Q: What does r²SCAN+D3(BJ) give for HfZrSnSe$_{6}$ (R3)?
A: The formation energy from the elements is -1.13 eV atom⁻¹.

Task: estimate the PBEsol result for ordered Sc$_{3}$Bi$_{2}$Se$_{0.5}$S$_{0.5}$ (C2/m).
Answer: B$_{0}$ 73 GPa

Q: What does WC give for Hg$_{7}$Cu (Fmmm) (remark: doubtful: it relaxed to a cell whose proportions differ from the given one's by over 8%)?
A: The DOS within ~0.2 eV of E$_{F}$ is 0.262 states/eV per atom.

Q: What does PET-OMat-S (machine-learned potential) give for Hf$_{4}$CN$_{3}$ (P-3m1)?
A: The G$_{H}$ is 143.3 GPa, the Young's modulus (Voigt–Reuss–Hill average) is 356.1 GPa, the C11 is 449.5 GPa, the C12 is 143.4 GPa, the C13 is 93.73 GPa and the C33 is 515.2 GPa.

Task: estimate the r²SCAN result for LaMnCoP$_{2}$ (I-4m2) (in the SrMnCoP$_{2}$ lattice) (remark: without LO-TO splitting).
Answer: ω$_{max}$(Γ) 428 cm⁻¹

Task: estimate the SG4 result for Cu$_{2}$CdGeSeTe$_{3}$ (Cm) ((001)-plane biaxial strain: +0.75%).
Answer: DOS within ~0.2 eV of E$_{F}$ 0.047 states/eV per atom, strain energy E$_{s}$ 0.495 meV/atom and mean biaxial stress (tension positive) 0.431 GPa

Task: estimate the PBEsol result for LiVCoAl (F-43m) ((001)-plane biaxial strain: -1.2%).
Answer: atomic volume 11.4 Å³/atom

Q: What does PBEsol give for InGaZnO4 (R3m) (-2% uniaxial strain along [0001]) (remark: without LO-TO splitting)?
A: The ω$_{max}$(Γ) is 645 cm⁻¹.

Q: What does SevenNet-l3i5 (machine-learned potential) give for K₂SnHfTe₂Se₂ (P2/m, #10)?
A: The formation energy from the elements is -0.96 eV atom⁻¹.

Task: estimate the r²SCAN+D3(BJ)-ATM result for LuScZnIn (I4/mmm).
Answer: atomic volume 21.2 Å³/atom

Task: estimate the r²SCAN+D3(BJ)-ATM result for CsGaS$_{2}$ (C2) (remark: doubtful: it includes the strain energy of another functional's geometry).
Answer: formation energy from the elements -1.28 eV atom⁻¹

Task: estimate the HISS result for MoO2 (Fm-3m).
Answer: magnetic moment 0.67 μB per atom